Hg<sub>3</sub>Zn<sub>5</sub>S<sub>6</sub>Se<sub>2</sub> in No. 156 by Stillinger-Weber (force field) → mean atomic volume 22.3 Å³/atom
YCu<sub>4</sub>Al<sub>2</sub> in No. 139, (001) in-plane biaxial strain of -2.4% by GAM → mean atomic volume 14.8 Å³/atom